Calculations on monoclinic AgCu<sub>2</sub>TeSe (P2<sub>1</sub>/m, no. 11) with DFT-r2SCAN yield an ε′(633 nm) of 4.5 and an imaginary dielectric function ε<sub>2</sub>(633 nm) of 1.1. Calculations on tetragonal In<sub>2</sub>CrCl<sub>4</sub> (I4/mmm, no. 139) with r2SCAN+U+rVV10 yield an ε′(633 nm) of 4.4 and an imaginary dielectric function ε<sub>2</sub>(633 nm) of 0.51. With r2SCAN+rVV10, we obtain for orthorhombic Y<sub>2</sub>SbSe (Pmmn, no. 59) an ε′(633 nm) of 5.5 and an imaginary dielectric function ε<sub>2</sub>(633 nm) of 4.1. With DFT-r2SCAN, we obtain for tetragonal LaMg<sub>4</sub>Ga<sub>2</sub> (P4<sub>2</sub>/mnm, no. 136) an ε′(633 nm) of -11 and an imaginary dielectric function ε<sub>2</sub>(633 nm) of 23.